Calculated properties

- Ni3Ge [Pmmn]: r2SCAN meta-GGA bulk modulus 215 GPa
- CaMg2(PO4)2 [P-3]: HSE06 hybrid DFT calculated band gap 6.8 eV
- Li3Ag5Si4P8 [P2]: r2SCAN meta-GGA formation energy -0.3 eV/atom
- ZrW2O8 [C2/m], wavelength: 193, thickness: 1200, diameter: 40, bias: 3, gap: HSE06, bands: semilocal: HSE06, with r²SCAN's spin-orbit correction calculated band gap in the photodiode 4.64 eV
- BaWS4 [I4_1/a]: G0W0@r²SCAN calculated least direct gap by G0W0, before the exciton 2.90 eV
- CdAl4P4S [I-4], temperature: 300: Boltzmann equation in r²SCAN mean lattice thermal conductivity in r2SCAN at 300 K 12.6 W/(m K), lattice thermal conductivity in its worst direction at 300 K by the Boltzmann equation in r2SCAN 12.08 W/(m K), ratio of the best direction's lattice thermal conductivity to the worst's at 300 K by the Boltzmann equation in r2SCAN 1.07, mean width of the phonons, as a share of their frequency, at 300 K by the Boltzmann equation in r2SCAN 0.67 %, share of the lattice thermal conductivity that is tunnelling between modes at 300 K by the Boltzmann equation in r2SCAN 1.11 %
- MoGeAs [Cm]: r2SCAN meta-GGA magnetic moment 0.0 μB/atom
- BaInP [Pnma]: r2SCAN meta-GGA formation energy -0.8 eV/atom